formula & space group & system & functional & result \\
\hline
triclinic Ti$_2$Ta$_3$W & P-1, no. 2 & - & r²SCAN & mass per unit volume 13.17 g/cm3; formation energy with respect to competing phases 36 meV/atom; E$_{coh}$ per atom 6.84 eV/atom; density of states at the Fermi energy 1.15 per eV per atom \\
cubic LiRu$_3$Al$_4$ & Im-3m, no. 229 & - & r²SCAN & mass per unit volume 6.54 g/cm3; formation energy with respect to competing phases -2 meV/atom; E$_{coh}$ per atom 5.02 eV/atom; density of states at the Fermi energy 0.26 per eV per atom \\
triclinic Bi$_{14}$CrO$_{24}$ & P1, no. 1 & - & r2SCAN+rVV10 & mass per unit volume 8.75 g/cm3; formation energy with respect to competing phases 2 meV/atom; E$_{coh}$ per atom 4.19 eV/atom \\
cubic Mg$_2$Rh$_3$P & P4$_1$32, no. 213 & treated as non-magnetic & r²SCAN & mass per unit volume 7.24 g/cm3; E$_{coh}$ per atom 4.57 eV/atom; density of states at the Fermi energy 0.135 per eV per atom \\
orthorhombic Y$_3$ZrN$_4$ & Cmmm, no. 65 & - & r2SCAN+rVV10 & mass per unit volume 6.25 g/cm3; formation energy with respect to competing phases 6 meV/atom; E$_{coh}$ per atom 6.82 eV/atom; density of states at the Fermi energy 0.15 per eV per atom \\
monoclinic CuVO$_3$ & C2/c, no. 15 & - & r²SCAN & mass per unit volume 3.66 g/cm3; formation energy with respect to competing phases 26 meV/atom; E$_{coh}$ per atom 5.31 eV/atom \\
monoclinic Cd$_8$Si$_9$Sb$_{15}$ & C2, no. 5 & treated as non-magnetic & HSEsol & mass per unit volume 5.36 g/cm3 \\
Cs2NiAs2 & Cmcm & - & r2SCAN+rVV10 & mass per unit volume 5.05 g/cm3; formation energy with respect to competing phases -29 meV/atom; E$_{coh}$ per atom 3.08 eV/atom \\
triclinic RaCa$_7$Nb$_8$O$_{24}$(O$_2$)$_4$ & P1, no. 1 & - & r²SCAN & mass per unit volume 4.19 g/cm3; formation energy with respect to competing phases 87 meV/atom; E$_{coh}$ per atom 6.14 eV/atom \\
rhombohedral Fe$_7$Ga$_3$ & R-3m, no. 166 & - & r²SCAN & mass per unit volume 8.09 g/cm3; formation energy with respect to competing phases 72 meV/atom; E$_{coh}$ per atom 4.17 eV/atom; density of states at the Fermi energy 0.91 per eV per atom \\
BaMg2F6 & Pnma & - & r²SCAN & mass per unit volume 4.05 g/cm3; formation energy with respect to competing phases 25 meV/atom; E$_{coh}$ per atom 5.13 eV/atom \\
tetragonal ScZr$_3$Sb$_2$ & P4/nmm, no. 129 & - & r²SCAN & mass per unit volume 6.81 g/cm3; formation energy with respect to competing phases 1 meV/atom; E$_{coh}$ per atom 5.16 eV/atom; density of states at the Fermi energy 0.87 per eV per atom \\